First-principles data

Calculations on orthorhombic Ru₃WO₈ (space group Immm) with LDA yield a calculated energy gap of 0.00 eV.

Calculations on CrIr3 (space group Pm-3m) with AM05 yield a heat of formation of -0.21 eV atom⁻¹.